{"compound": "Be2Zn2STe3", "space_group": "P-4m2", "method": "MACE-MPA-0 (machine-learned potential)", "remark": "without LO-TO splitting", "highest-frequency Γ mode without LO–TO splitting [cm^-1]": 473}
{"compound": "BaSrCd2F8", "space_group": "Cm", "method": "WC", "atomic volume [Å³/atom]": 15.7}
{"compound": "B2 CoFe", "method": "r2SCAN meta-GGA", "remark": "without LO-TO splitting", "highest-frequency Γ mode without LO–TO splitting [cm^-1]": 279}
{"compound": "Pb4SnSe3Te2", "space_group": "R3m", "method": "DD-r²SCANH", "remark": "doubtful: the cells may differ in a second way, such as a distortion that only some of them made, so their differences needn't come from the stated change", "calculated lowest direct bandgap [eV]": 0.793}
{"compound": "CaZnSbH", "space_group": "P3m1", "method": "DFT (PBEsol)", "⟨ε∞⟩": 12.59, "static refractive index n(0) averaged over directions": 3.548}
{"compound": "TiRh7", "space_group": "Fm-3m", "system": "+3% biaxial strain in the (001) plane", "method": "HSE06 hybrid DFT", "electronic DOS in a window of about ±0.2 eV centered on the Fermi energy [states/eV per atom]": 0.846, "energy relative to the unstrained structure [meV atom⁻¹]": 30.77, "half-trace of the in-plane stress tensor (compression negative) [GPa]": 11.34}
{"compound": "GeSi5", "space_group": "P3m1", "method": "r2SCAN meta-GGA", "lowest q = 0 optical phonon frequency ν_opt (minus sign if imaginary) [cm^-1]": 91.26, "average κL at room temperature [W/mK]": 72.62, "lattice thermal conductivity perpendicular to the c axis at room temperature [W/mK]": 81.83, "lattice thermal conductivity κL along c at room temperature [W/mK]": 54.20, "isotropic average of the lattice thermal conductivity tensor at room temperature in the absence of isotopic disorder [W/mK]": 82.34}
{"compound": "lithium metathiogermanate", "space_group": "Cc", "method": "MACE-MPA-0 (machine-learned potential)", "remark": "without LO-TO splitting", "highest-frequency Γ mode without LO–TO splitting [cm^-1]": 398}
{"compound": "ZrIrZnIn", "space_group": "F-43m", "system": "-1% uniaxial strain along [110]", "method": "r2SCAN meta-GGA", "electronic DOS in a window of about ±0.2 eV centered on the Fermi energy [states/eV per atom]": 0.174, "average electron speed at the Fermi level [10⁵ m/s]": 2.650, "energy relative to the unstrained structure [meV atom⁻¹]": 0.116, "σ_uniaxial (tensile > 0) [GPa]": -0.284}
{"compound": "W2Mo2Si7Ge", "space_group": "I4mm", "method": "optPBE-vdW", "electronic DOS in a window of about ±0.4 eV centered on the Fermi energy [states/eV per atom]": 0.154}
{"compound": "RuCuZn2", "space_group": "Fm-3m", "method": "r2SCAN meta-GGA", "room-temperature resistivity [μΩ cm]": 6.1}
{"compound": "NaC2O2", "space_group": "C2/m", "method": "DD-RSH-CAM", "calculated lowest direct bandgap [eV]": 6.218}